{"formula": "tetragonal Ta2Ni2AlIn", "sg": "P-4m2", "case": "fixed Ta2Pt2AlIn cell", "xc": "r²SCAN", "calculated smallest direct gap [eV]": 0.393}
{"formula": "monoclinic C12H12Se4", "sg": "C2/m", "case": "pressurized to 4.5 GPa", "xc": "HSE06+D3", "calculated smallest direct gap [eV]": 2.095}
{"formula": "CrZrTaC3", "sg": "Imm2", "xc": "r²SCAN", "lattice constant a [Å]": 3.187, "lattice constant b [Å]": 4.509, "lattice constant c [Å]": 9.410, "density [g/cm³]": 8.846, "mean distance to the nearest neighbour [Å]": 2.203}
{"formula": "monoclinic Sc2Sb2S3Te3", "sg": "P2/m", "xc": "rev-vdW-DF2", "volume [Å³/atom]": 27.0}